First-principles data

gaseous Mo(allyl)(CO)⁻, triplet, anion of: (allyl)(carbonyl)molybdenum; r2SCAN-D4//ωB97X-D3(BJ) (remark: a ground state's spin is unsure); quintet–triplet electronic energy gap (EQ − ET): 0.05 eV
first transition state in the aqueous oxidation of the Si-Ge bond of SiH(GeH3)2-GeH3 (a cluster model of SiGe) by peracetic acid, 3 further explicit waters, etchant at 1 mol/L, multistep oxidation; at this point: Si-O forms and 2 H transfers; B3LYP-D4/C-PCM; Si–Ge distance to the leaving group: 2.404 Å; imaginary frequency (absolute value): 80 1/cm; bond-forming Si–O distance: 2.117 Å; angle θ between the incipient bond and the bond to the leaving group (LG): 80 degrees